Computed values

Task: estimate the RPBE//rev-vdW-DF2 result for dissociation of adsorbed Al(CH<sub>3</sub>)<sub>3</sub>Br into Al(CH<sub>3</sub>)<sub>3</sub>* and Br* on Al-terminated ZrAl<sub>3</sub>(110) (D0₂₃ structure) (remark: only an estimate, as no saddle converged).
Answer: intrinsic activation energy of the surface step, from the adsorbed reactant 0.10 eV

Task: estimate the optB88-vdW//rev-vdW-DF2 result for the reaction AlH2(dmap)* → AlH(dmap)* + H* on Al/Cu-terminated θ-CuAl2(101) (dmap: 1-dimethylamino-2-propoxide) (remark: the same calculation in rev-vdW-DF2 missed its lab check; a bond is so stretched that an adsorbate may be little more than its pieces; the path may not begin at the reactant's pose).
Answer: intrinsic activation energy of the surface step, from the adsorbed reactant 0.27 eV

Q: What does rev-vdW-DF2 give for H<sub>2</sub>O* decomposition to OH* and H* on the (111) face of rhodium carrying 1.9 acetylacetonate groups per square nanometer (1.57 nm² cell, acac: acetylacetonate) (remark: this method missed its lab check on clean surfaces' barriers)?
A: The intrinsic activation energy of the surface step, from the adsorbed reactant is 1.01 eV and the E<sub>a</sub>,rev (from separately adsorbed products) is 0.79 eV.

Q: What does r2SCAN+rVV10//rev-vdW-DF2 give for the reaction H<sub>2</sub>* → 2 H* on Si-terminated tetragonal MoSi<sub>2</sub>(112) precovered with 8.1 Cl per nm² (1.24 nm² surface supercell) (remark: the same calculation in rev-vdW-DF2 missed its lab check on clean surfaces' barriers; the surface itself rearranges; the layer rearranges into a lower form than its reference; the layer has a lower arrangement that the search missed; counts from the reactant's rearranged layer; may include a further rebuilding of the surface; DFT didn't follow the whole path)?
A: The intrinsic activation energy of the surface step, from the adsorbed reactant is 0.69 eV.